Simulation summary

| formula | case | method | remark | result |
|---|---|---|---|---|
| O-vacancy defect with NH added, near the a-HfO2/a-In3GaZn2O8 heterointerface | 0.5 Å into the amorphous In3GaZn2O8 from interface 1 | HSE06 | one site in one model; the passivant doesn't stay bonded at the defect; includes a wider rearrangement of the stack; this method missed its lab check | (+4/0) charge transition level above the VBM of amorphous In3GaZn2O8 1.01 eV |
| interstitial H near the a-Al2O3/a-In3GaZn2O8 interface | 0.2 Å into the amorphous Al2O3 from interface 2, bonded to 1 O at charge +1, bonded to 1 Ga at charge -1 | r2SCAN | one site in one model; one charge is only metastable; the same calculation in HSE06 missed its lab check | (+1/-1) charge transition level above the VBM of amorphous In3GaZn2O8 2.47 eV |